When gaseous Hf(iPr)(NMe2)3⁻ (doublet, anion of: tris(dimethylamido)(isopropyl)hafnium) is calculated with ωB97X-D3(BJ) (remark: the ion is at best metastable), the Hirshfeld charge of the hafnium atom is 0.51 e, the total Hirshfeld charge of the CH(CH₃)₂ moiety is -0.37 e, the lowest Hirshfeld charge on a single dimethylamido ligand is -0.39 e, the highest Hirshfeld charge on an NMe2 ligand is -0.35 e, the Hirshfeld spin density on Hf is 0.67 and the Hirshfeld spin population on the CH(CH3)2 ligand is 0.05.